First-principles data

wurtzite Al0.83Sc0.17N with In on 4.17% of the cation sites, stress-free, one quasi-random Al38Sc8In2N48 cell, single domain by r2SCAN+rVV10 => e33 (clamped-ion) -0.52 C m⁻², piezoelectric tensor component e33, internal-displacement contribution 2.36 C m⁻², frozen-ion elastic constant C33 411 GPa
polar orthorhombic (Pca21) HfO₂ with Lu on 12.5% of the cation sites and compensating vacancies on 3.12% of the O sites, stress-free, one quasi-random Hf28Lu4O62 cell, single domain, axis 1 the long one and 3 along the polarization as counted from fluorite by r2SCAN+rVV10 => e33 (clamped-ion) 0.50 C m⁻², piezoelectric tensor component e33, internal-displacement contribution -1.14 C m⁻², frozen-ion elastic constant C33 439 GPa
wurtzite GaN doped with 16.7% Er on the cation sites, stress-free, one quasi-random Ga40Er8N48 cell, single domain by r2SCAN+rVV10 => e33 (clamped-ion) -0.86 C m⁻², piezoelectric tensor component e33, internal-displacement contribution 2.16 C m⁻², frozen-ion elastic constant C33 395 GPa
wurtzite GaN doped with 33.3% Lu on the cation sites, (0001) film at -1% biaxial strain, one quasi-random Ga32Lu16N48 cell, single domain by r2SCAN+rVV10 => e33 (clamped-ion) -0.85 C m⁻², piezoelectric tensor component e33, internal-displacement contribution 2.30 C m⁻², frozen-ion elastic constant C33 363 GPa